DFT results

According to transition-state theory on r²SCAN-D4//PBE0-D3(BJ), the gas-phase reaction Ir(C5Me5)(CO)2 + NH3 → Ir(NH2)(CO)2 + C5Me5H (remark: not checked against measurements; the saddle lies below the separated products; the barrier from the reactants' complex may be much higher) has a log10 of the reaction frequency per molecule (s⁻¹) in 100 Pa of co-reactant at 200 °C of -11.0, a log10 of the reaction frequency per molecule (s⁻¹) in 100 Pa of co-reactant at 300 °C of -8.8 and a log10 of the reaction frequency per molecule (s⁻¹) in 100 Pa of co-reactant at 400 °C of -7.3.
At the transition-state theory on ωB97M-V//PBE0-D3(BJ) level, the gas-phase reaction MoCl4(thf)2 + SiH4 → MoHCl3(thf)2 + SiH3Cl (thf: tetrahydrofuran) (remark: not checked against measurements; oxidative addition wasn't searched) shows a log10 of the reaction frequency per molecule (s⁻¹) in 100 Pa of co-reactant at 200 °C of -5.8, a log10 of the reaction frequency per molecule (s⁻¹) in 100 Pa of co-reactant at 300 °C of -4.4 and a log10 of the reaction frequency per molecule (s⁻¹) in 100 Pa of co-reactant at 400 °C of -3.3.
At the transition-state theory on r²SCAN-D4//PBE0-D3(BJ) level, the gas-phase reaction Ni(MeCp)2 + H2O → Ni(MeCp)(OH) + MeCpH (remark: not checked against measurements; the saddle lies below the separated products; the barrier from the reactants' complex may be much higher) shows a log10 of the reaction frequency per molecule (s⁻¹) in 100 Pa of co-reactant at 200 °C of -7.5, a log10 of the reaction frequency per molecule (s⁻¹) in 100 Pa of co-reactant at 300 °C of -5.7 and a log10 of the reaction frequency per molecule (s⁻¹) in 100 Pa of co-reactant at 400 °C of -4.5.
At the transition-state theory on ωB97M(2)//PBE0-D3(BJ) level, the gas-phase reaction TiEt4 + H2O → TiEt3(OH) + C2H6 (remark: not checked against measurements; the barrier from the reactants' complex may be much higher) shows a log10 of the reaction frequency per molecule (s⁻¹) in 100 Pa of co-reactant at 200 °C of 0.0, a log10 of the reaction frequency per molecule (s⁻¹) in 100 Pa of co-reactant at 300 °C of 0.2 and a log10 of the reaction frequency per molecule (s⁻¹) in 100 Pa of co-reactant at 400 °C of 0.4.